First-principles data

orthorhombic ZrZn₂Ge₂ (Cmcm, no. 63); r²SCAN, from the optical spectrum; intraband plasma frequency 3.73 eV
SmRhSn (P-62m); r²SCAN, from the optical spectrum; intraband plasma frequency 3.31 eV
monoclinic Sc₅GeTe₅ (C2/m, no. 12); r²SCAN, from the optical spectrum; intraband plasma frequency 2.49 eV
orthorhombic HfMoTc (Cmcm, no. 63); r²SCAN+rVV10, from the optical spectrum; intraband plasma frequency 3.76 eV
tetragonal La₅GaTe₄ (I4/m, no. 87), wavelength: 633, thickness: 10; PBEsol, from the optical spectrum; intraband plasma frequency 2.78 eV
orthorhombic Ta₃WSe₂S₆ (Imm2, no. 44); r²SCAN, from the optical spectrum; intraband plasma frequency 2.48 eV
hexagonal Ho₅NiPb₃ (P6₃/mcm, no. 193); r²SCAN, from the optical spectrum; intraband plasma frequency 2.29 eV
monoclinic MnIr₂ (Cm, no. 8); r²SCAN, from the optical spectrum; intraband plasma frequency 3.53 eV
D03 Ta₃W; r²SCAN, from the optical spectrum; intraband plasma frequency 8.36 eV
Nb4GeC2 (Cmcm); r²SCAN, from the optical spectrum; intraband plasma frequency 3.23 eV
orthorhombic La₃Au₂N (Cmcm, no. 63), wavelength: 633, thickness: 10; PBEsol, from the optical spectrum; intraband plasma frequency 2.63 eV
rhombohedral MgTi₂O₄ (R3m, no. 160); r²SCAN, from the optical spectrum; intraband plasma frequency 0.93 eV
tetragonal HfGeS (P4/nmm, no. 129); r²SCAN+rVV10, from the optical spectrum; intraband plasma frequency 3.21 eV
tetragonal pentatungsten trisilicide; r²SCAN, from the optical spectrum; intraband plasma frequency 3.67 eV
orthorhombic HfTi₂Sn (Cmcm, no. 63); r²SCAN, from the optical spectrum; intraband plasma frequency 1.60 eV
rhombohedral LaIr₃ (R3̄m, no. 166); r²SCAN, from the optical spectrum; intraband plasma frequency 2.93 eV